Simulation summary

| Crystal | Space group | System | Functional | Valence band maximum below the vacuum level [eV] |
|---|---|---|---|---|
| Y5Ir2O12 | C2/m | (001) face, Y-terminated, with 2 O beneath, from the bulk band edges | HSE | 2.4 |